{"formula": "C₂₂H₂₈Cd₃N₂O₁₄P₂", "sg": "P1̄", "xc": "r2SCAN+rVV10", "cell volume per atom [Å³ per atom]": 8.9}